DFT results

r²SCAN+rVV10//rev-vdW-DF2 predicts that the CHCHCC adsorbate on Mo(321) (remark: the same calculation in rev-vdW-DF2 missed its lab check) has a formation energy (against CH4(g) and H2(g)) of 3.30 eV. rev-vdW-DF2 gives the CH3NHC adsorbate on Rh(111) (remark: this method missed its lab check) a formation energy (against CH4(g), NH3(g) and H2(g)) of 1.27 eV. DFT-PBEsol gives a vacancy on the hcp Ru(10-12) surface (in a larger cell of 128 sites, ideal cut, lowest-energy termination) (remark: not checked against measurements) a formation energy (against the bulk) of 0.80 eV. HSE06 (relaxed in HSE06) predicts that the N_O defect in amorphous InGaZnO4 with a low mass density of 5.24 g cm⁻³ (relative to half a molecule each of N2 and O2, electron chemical potential at the CBM, O site with original nearest neighbours Ga at 1.82, 1.89 Å and Zn at 2.03 Å) (remark: a learned potential made the glass; not checked against measurements, and a related check on crystals missed; one site in one model) has a formation energy (charge +1) of 6.21 eV, a formation energy (charge 0) of 4.69 eV and a formation energy (charge -1) of 3.81 eV.